First-principles data

amorphous Si3N4 film surface with NH2 and NH site densities of 4.3 and 4.3 nm⁻², respectively, tricarbonyl(1,3-cyclohexadiene)ruthenium adsorbed on a full inhibitor layer of acetylacetone (enol) (bound by Hacac + NH2* → C5H7O2* + NH3; 3.4 per nm²), 1.16 nm² surface unit cell | r2SCAN+rVV10 (remark: not checked against measurements; one patch of a glass that a learned potential made; the slab has a lower form) | molecular adsorption energy (negative if bound) -0.62 eV
one Mo atom on free-standing pristine graphene sheet under 6% biaxial tension | r2SCAN+rVV10 (remark: not checked against measurements; assumes that the spin changes freely) | through-plane migration barrier across the sheet from the landing site 3.33 eV
cobalt disilicide (CoSi2) (space group Fm-3m, #225) | PBEsol on rescaled r2SCAN geometries | Fermi-level density of states D(EF) of the bulk crystal 0.337 states/(eV atom)
Al-doped rutile TiO2 with 1 Al replacing Ti and 1 interstitial H per 8 formula units, most stable configuration considered, (110) epilayer with -2% biaxial strain, P1 symmetry, undistorted rutile axes ordered so that a ≤ b, one domain, fixed cell, 0 K | LDA (remark: the same calculation in r2SCAN+rVV10 missed its lab check; the cell is polar, so this may be a frozen ferroelectric's response; r2SCAN+rVV10 missed a lab check of how strain shifts anatase's soft mode; undoped rutile TiO2 comes out much too soft) | electric-field-induced polarisation at 1 MV/cm along the softer of the two film-normal directions 7.28 μC/cm² | stored energy density at an out-of-plane field of 1 MV/cm in the softer direction 3.88 J/cm³
indium gallium zinc oxide (ZnInGaO4) (space group R3m, #160), sulfur-on-oxygen substitution, 3a site coordinated by 1 Ga and 3 Zn, average neighbour distance 1.98 Å, with elemental reservoirs | r2SCAN with HSE06 band edges (remark: not checked against measurements) | defect formation energy at mid-gap 2.64 eV | equilibrium charge state for a mid-gap Fermi level 0.00 e
silicon (Si), osmium interstitial defect, charge +1, spin 1/2, about D2d symmetry, nucleus: Si with 4 Si at 2.36 to 2.38 Å and 1 Os at 2.75 Å, 2.75 Å from the atom with the most spin, mean of 2 alike | HSE (remark: sensitive to the k-mesh) | site spin magnetisation (Voronoi-cell integration) 0.017 electrons | atomic s spin population ρs (PAW sphere) -0.001 electrons | site-projected net spin of p character (PAW sphere) -0.005 electrons | Nd↑ − Nd↓ in the atom's PAW sphere 0.008 electrons
the reaction CO* → C* + O* on Al-terminated θ-CuAl2(001) precovered with 10.9 O per nm², 1.46 nm² cell | harmonic transition-state theory on optB88-vdW//rev-vdW-DF2 (remark: the same calculation in rev-vdW-DF2 missed its lab check on clean surfaces' barriers; the layer has a lower arrangement that the search missed; the saddle has no imaginary mode on a rigid slab; the surface itself rearranges; the layer rearranges into a higher form than its reference, and a lower one may exist; may include a further rebuilding of the surface; any barrier to entering the layer is left out; the saddle is mainly another motion than the bond's breaking) | log10(reaction probability per collision from the gas) at 300 °C, site blocking by the layer ignored -0.1
Al(iPr-amd) adsorbed on Al/Co-terminated CoAl(110), iPr-amd: N,N'-diisopropylacetamidinate | RPBE//rev-vdW-DF2 (remark: the same calculation in rev-vdW-DF2 missed its lab check) | energy of formation from Al(s), CH4(g), NH3(g) and H2(g) 6.50 eV
hydroxylated wurtzite ZnO(0001), with 5.6 bridging OH per nm², reaction O-H* + SiMe3(NMe2) → O-SiMe3* + HNMe2 (first ligand exchange), 1.08 nm² cell | r2SCAN+rVV10 (remark: this method missed its lab check on barriers; a higher saddle may lie on the way; a more strongly bound state lies off this path; the polar slab has an unscreened field) | energy barrier measured from the adsorbed state 0.86 eV | Ea,overall incl. desorption (largest energy increase from any state to a later one) 0.86 eV
gaseous PF4, name: phosphorus tetrafluoride | ωB97X-D3(BJ) | zero-point energy EZP 0.324 eV | lowest harmonic vibrational frequency 237 1/cm | highest ν_harm 950 1/cm
Σ99 (7 7 10)[1-10] symmetric tilt grain boundary in bcc Ta | r²SCAN (remark: this method missed its lab check; may depend on the cell's size) | grain boundary energy 1.294 J/m2 | excess volume per unit interface area 0.09 angstrom
the gas-phase reaction Mo(cyclo[CH2CHCHCHCHCHCH])(CO)2 + SiH(OSiH3)3 → MoH(cyclo[CH2CHCHCHCHCHCH])(Si(OSiH3)3)(CO)2, second reactant: a molecular model of a hydride; surface modeled: silica | ωB97X-D3(BJ) | first reactant's Hirshfeld charge on molybdenum 0.37 e | separation between the H and Si atoms of the second reactant's reacting bond 1.47 angstrom | Mayer bond order in reactant 2 of the H–Si bond involved in the reaction 0.97
gaseous IrS2, name: iridium disulfide | CCSD(T)//ωB97X-D3(BJ) (remark: not checked against measurements; lacks the spin-orbit correction) | electron affinity (vertical) 2.77 eV
Ru_Mo–V_S complex in free-standing monolayer 2H-MoS2 | dielectric-dependent range-separated hybrid r2SCAN | thermodynamically stable charge state with the Fermi level at mid-gap 0.00 e | upper end of the range of stable charges 1 e | lowest thermodynamically stable charge state -1 e
clean Pt(111), reaction SiMe2(NMe2)2 → C6H17N2Si* + H* (by C-H scission; SiMe2(NMe2)2 = bis(dimethylamino)dimethylsilane), surface cell area 1.07 nm², p = 10 Pa | transition-state theory on optB88-vdW//r2SCAN+rVV10 (remark: r2SCAN+rVV10 missed its lab check on sticking probabilities; its electronic state is in doubt) | Arrhenius activation energy at 250 °C, relative to the adsorbed state 0.66 eV | log10 of the forward rate constant from the adsorbed state (s⁻¹) at 250 °C 6.0 | log10 of the back-reaction rate constant in s⁻¹ at 250 °C 4.1 | log10 of the probability of reaction per gas-surface collision at 250 °C -0.1
subsurface interstitial H under the Ir(111) surface, 1.7 H atoms/nm², most stable site 2.15 to 4.3 Å deep | RPBE on rescaled rev-vdW-DF2 geometries (remark: the same calculation in rev-vdW-DF2 missed its lab check on pure metals) | hydrogen absorption energy E_abs referenced to gas-phase 1/2 H2 (negative values are exothermic) 1.11 eV | ΔE relative to on-surface H 1.47 eV
gas-phase reaction SiMe3(OCH2CF3) → SiMe3 + OCH2CF3 | PBE0-D3(BJ) | reactant Si-O distance to the leaving group 1.670 angstrom | total Wiberg-Mayer bond order to the leaving ligand 0.74 | relaxed bond stiffness (inverse compliance) of the bond being cleaved 396 N/m | q_Bader(leaving ligand) in the reactant -0.85 e | unrelaxed electronic dissociation energy 491 kJ mol⁻¹
gaseous Ti(SiH3)Cl3, name: trichloro(silyl)titanium | binary-encounter-Bethe (BEB) theory on Hartree-Fock orbitals with an ωB97M-V threshold (remark: not checked against measurements; Hartree-Fock's electronic state may differ from DFT's) | electron collisional ionisation rate coefficient in a Maxwellian plasma with kT_e = 2 eV 2.5e-16 m³/s | electron collisional ionisation rate coefficient in a Maxwellian plasma with kT_e = 3 eV 2.5e-15 m³/s | electron collisional ionisation rate coefficient in a Maxwellian plasma with kT_e = 5 eV 1.9e-14 m³/s | electron collisional ionisation rate coefficient in a Maxwellian plasma with kT_e = 10 eV 1.1e-13 m³/s
Au–Bi pair (neutral atoms, isolated), lowest-lying state found, central collision (b = 0), energy in the centre-of-mass frame | scalar-relativistic CCSD(T) (remark: not checked against measurements; lacks spin-orbit coupling, which matters here) | r_min at 1 eV 2.070 angstrom | r_min at 3 eV 1.980 angstrom | r_min at 10 eV 1.808 angstrom | r_min at 30 eV 1.594 angstrom | r_min at 100 eV 1.329 angstrom
carbon (C) (space group P63/mmc, #194), layered graphitic form, fully relaxed shear deformation on the (0001)[1-100] slip system | r2SCAN+rVV10 | d(C–C) (most elongated C–C bond, shear strain γ = 0%) 1.417 angstrom | d(C–C) (most elongated C–C bond, shear strain γ = 1.4%) 1.417 angstrom | d(C–C) (most elongated C–C bond, shear strain γ = 3.5%) 1.417 angstrom | d(C–C) (most elongated C–C bond, shear strain γ = 5.2%) 1.417 angstrom | d(C–C) (most elongated C–C bond, shear strain γ = 6.1%) 1.417 angstrom | d(C–C) (most elongated C–C bond, shear strain γ = 6.6%) 1.417 angstrom
c-boron nitride, aluminum interstitial defect, net charge +3 e | r²SCAN | on-site IFC of Al (softest axis) 36.5 eV/Å² | Al self-force constant in the principal direction of intermediate stiffness 36.5 eV/Å² | maximum principal value of the onsite force-constant tensor Φii of the aluminum atom 42.7 eV/Å²
hydroxylated α-Al2O3(0001), with 15.3 bridging OH per nm², C atom (in C4H12NSi; bonded to 3 H and N; one of 2 alike) of the adsorbed product of the step O-H* + SiMe2(NMe2)2 → O-SiMe2(NMe2)* + HNMe2, coverage 0.73 per nm² | r2SCAN on r2SCAN+rVV10 geometries (remark: the product may have lower forms) | initial-state Bader charge of C (no core hole) 0.35 e | Bader charge on C in the core-hole state, including the charge of the hole -0.76 e | adsorbate Bader electron gain in the core-hole state (overstates charge transfer) 0.09 | peak-to-peak variation of the initial-state carbon 1s shift among like atoms 0.09 eV
[MoOF4(H2O)]⁻ in aqueous solution, distorted octahedral, S = 1/2 | B3LYP-D4/C-PCM with no outer waters | oxygen–hydrogen bond length for the most positive hydrogen 0.971 angstrom | ZPE correction 91.5 kJ mol⁻¹ | ligancy of Mo 6
bond-breaking step that turns adsorbed CH2CHC into adsorbed CHCHC plus hydrogen adatom on N/Ti-terminated TiN(100) | harmonic transition-state theory on r2SCAN+rVV10//rev-vdW-DF2 (remark: the same calculation in rev-vdW-DF2 missed its lab check on barriers) | decadic logarithm of the forward rate coefficient in s⁻¹ at 200 °C 0.0 | decadic logarithm of the forward rate coefficient in s⁻¹ at 300 °C 2.3 | decadic logarithm of the forward rate coefficient in s⁻¹ at 400 °C 3.8 | base-10 logarithm of the per-site reverse rate constant in s⁻¹ at 300 °C and unit coverages 8.8
adsorbate-free TiN(100) versus a-Si3N4 with coverages of 4.3 NH2 nm⁻² and 4.3 NH nm⁻², initial uptake of tricarbonyl(2,3-dimethylbutadiene)ruthenium after the inhibitor 3-hexyne (100 Pa; a full layer wherever it stays), precursor gas at 10 Pa | transition-state theory on r2SCAN+rVV10 (no better than guessing on published processes) (remark: this method missed its lab check on sticking probabilities; first steps on ideal surfaces, not a film's selectivity; one patch of a glass that a learned potential made; the limits are for a further step that takes 1 s or no time; the slab has a lower form; this approach missed its lab check on selectivity; uptake on TiN(100) is rough) | lower bound of log10 of the TiN(100)-to-Si3N4 uptake-rate ratio at 150 °C -11.0 | lower bound of log10 of the TiN(100)-to-Si3N4 uptake-rate ratio at 250 °C -12.0 | lower bound of log10 of the TiN(100)-to-Si3N4 uptake-rate ratio at 350 °C -12.6 | upper limit of the common logarithm of the ratio of the uptake rate on the (100) surface of TiN to that on Si3N4 at 150 °C -7.6 | upper limit of the common logarithm of the ratio of the uptake rate on the (100) surface of TiN to that on Si3N4 at 250 °C -6.6 | upper limit of the common logarithm of the ratio of the uptake rate on the (100) surface of TiN to that on Si3N4 at 350 °C -5.9
zinc-blende InP (space group F-43m), Ru on In's site | HSE (remark: a charge may not be stable) | lowest stable defect charge state -1 e
bare bixbyite In2O3(111), reaction In* + CF3COOH(g) → In(CF3COO)* + H* (on O) at a top In atom (originally bonded to 5 O), 1.78 nm² cell | RPBE//r2SCAN+rVV10 (remark: not checked against measurements; a state may be metastable) | reaction energy of the ligand's uptake -1.19 eV
CH2NH2 adsorbed on Ru(10-15) | rev-vdW-DF2 | shortest interfacial C–Ru bond, adsorbate C to surface Ru 2.11 angstrom | shortest interfacial N–Ru bond, adsorbate N to surface Ru 2.15 angstrom | intra-adsorbate C–H bond length 1.10 angstrom | intra-adsorbate C–N bond length 1.48 angstrom | d_max(N-H) within the adsorbate 1.03 angstrom
Al (space group Fm-3m), Ru on Al's site at the coherent twin boundary on (111), relative to its site in the bulk | r2SCAN (VASP) (remark: not checked against measurements; the reference site may not be converged) | site energy at 0.0 Å from the fault center (hexagonal stacking) 0.011 eV | site energy at 2.3 Å from the fault center (cubic stacking) 0.199 eV | site energy at 4.6 Å from the fault center (cubic stacking) -0.013 eV | site energy at 6.9 Å from the fault center (cubic stacking) 0.029 eV
the aqueous cleavage of the Si-N bond of Si(NH2)F2-N(SiH3)2 (a cluster model of silicon nitride) by F⁻, 3 further explicit waters, etchant at 1 mol/L, associative path | DLPNO-CCSD(T)/CBS//B3LYP-D4 plus ωB97M-V/SMD solvation (remark: this method missed its lab check; the change with temperature is unreliable; probably overstates the barrier, as another protonated group would leave first; ωB97M-V's Si-N barriers are far below those from measured etch rates) | log10 of the reaction rate per bond in 1/s from the Eyring equation at 80 °C with 1 M etchant 1.4
cyclo[CH2CH2CH2CH2CH2] adsorbed on Si-terminated Mo3Si(110) | detailed balance with unit sticking on optB88-vdW//rev-vdW-DF2 (remark: the same calculation in rev-vdW-DF2 missed its lab check on binding energies) | log₁₀ of the desorption rate coefficient in s⁻¹ at 200 °C 10.3 | log₁₀ of the desorption rate coefficient in s⁻¹ at 300 °C 11.3 | log₁₀ of the desorption rate coefficient in s⁻¹ at 400 °C 11.9
the gas-phase reaction Al(N(CH3)2)3 → Al(N(CH3)2)2 + N(CH3)2 | a collision-limit estimate on ωB97M-V//PBE0-D3(BJ) with Lindemann falloff (remark: not checked against measurements) | upper-limit log10 k (k in s⁻¹) at 300 °C with 100 Pa of N2 as bath gas -15.6